Simulation summary

According to r2SCAN, Pb₂Fe₂OS₂F₂ (space group I4/mmm) has a largest spin moment on one atom of 3.415 μB.